BiTi4Hf2Sb (P-1) by vdW-DF (remark: doubtful: it includes the strain energy of another functional's geometry) → energy of mixing from HfTi2Sb and HfTi2Bi in the Cmcm structure 4.815 meV/atom